Simulation summary

| Compound | Space group | System | Method | Remark | Anisotropic component (A∥ − A$_{iso}$)/2 of the ⁹¹Zr hyperfine tensor [MHz] |
|---|---|---|---|---|---|
| ordered Hf$_{0.5}$Zr$_{0.5}$O$_{2}$ | Pc, #7 | W at the Hf position complexed with an O vacancy (W$_\text{Hf}$–V$_\text{O}$), polar orthorhombic phase, Hf and Zr in alternate (001) planes, charge +3, spin 1/2, on the O site with 2 Hf and 2 Zr at a mean 2.19 Å, about C1 symmetry, nucleus: Zr with 7 O at 2.03 to 2.32 Å, 3.4 Å from the atom with the most spin | PBEsol on HSE06 geometries | hardly checked against measurements for such a metal; the isotropic part lacks core polarization | -1.61 |
| aluminum nitride | - | O at the N position complexed with Zr at the Al position (O$_\text{N}$–Zr$_\text{Al}$), charge +1, spin 1/2, about Cs symmetry, nucleus: Zr with 4 N at 2.04 to 2.69 Å and 1 O at 2.20 Å, part of the defect and with the most spin | DD-PBE0 on HSE06 geometries | hardly checked against measurements for such a metal; the orbital term is left out, and may be large; the isotropic part lacks core polarization | 21.0 |